DFT results

compound	symmetry	method	energy of formation [eV/atom]	measured
triclinic O33 Sn8 W8	P1	r2SCAN+U	-1.94	-
hexagonal La1 Rh1	P6<sub>3</sub>/mmc	DFT-r2SCAN	-0.38	La1 Rh1 (Cmcm): formation enthalpy -113 kJ/mol (298 K, high temperature calorimetry)